Calculated properties

At the evGW0@r2SCAN level, AgP2 (P21/c) (+2% biaxial strain in the (100) plane) shows a calculated minimum vertical band gap of 1.299 eV.

According to r2SCAN+D3(BJ), BiGaSe2Te (P2_1/m) (pressure: 3 GPa) has a unit-cell parameter a of 6.745 angstrom, a b lattice parameter of 3.870 angstrom, a c of 9.944 angstrom, a density of 7.276 g/cm^3, an average nearest-neighbor distance ⟨dNN⟩ of 2.607 angstrom and a mean Ga-site bond distance (CN = 3) of 2.471 angstrom.

At the B1WC level, CdMgAsO4F (C2/c) shows a calculated band-gap energy of 4.1 eV.

At the DFT-PBEsol level, Ca6Pb2NF (Fm-3m) shows a Hill-averaged shear modulus GH of 38.92 GPa, a modulus of elasticity (Hill average) of 91.42 GPa, an elastic stiffness constant C11 of 91.78 GPa, an elastic stiffness constant C12 of 24.34 GPa, an elastic stiffness constant C44 of 42.82 GPa and a νH of 0.175.